DFT results

compound; space group; case; functional; remark; result
ScCuGa2; P4/mmm, tetragonal; -; r2SCAN+SOC; -; density of states within about 0.4 eV of the Fermi level 0.462 states/eV per atom
Ba3SrCd4Sb4Br4; Pm; -; PET-MAD-S 1.6 (machine-learned potential); doubtful; energy of mixing from SrCdSbBr and BaCdSbBr in the R-3m structure -0.991 meV/atom
Ba2BiNbO6; I4/m, tetragonal; neutral antisite niobium on the bismuth sublattice (NbBi), supercell size: 40 atoms, reference: pure elements; HSE06; doubtful: it includes the strain energy of another functional's geometry; defect formation energy -2.66 eV
Cu3AuAg2In4Sn2; Fmm2, orthorhombic; -; r2SCAN+SOC; doubtful: it includes the strain energy of another functional's geometry; energy of mixing from Au2AgIn2Sn and Cu2AgIn2Sn in the P-4m2 structure 1.551 meV/atom
Nb4CrSi3; I4/mcm, tetragonal; -; WC; -; density of states within about 0.4 eV of the Fermi level 0.651 states/eV per atom
CsAsH; C2/m; (010) surface, 11.3 Å film; HSE06; -; surface energy 0.32 J/m2
MgNiSi; Pnma, orthorhombic; (010) surface, 9.9 Å slab; HSE06; doubtful: it includes the strain energy of another functional's geometry; surface energy 1.49 J/m2
Ag2SnSe3; Fdd2; Na substituting for Ag (site 1 of 3), 1 in 8; HSE06; doubtful: it includes the strain energy of another functional's geometry; substitution energy -1.67 eV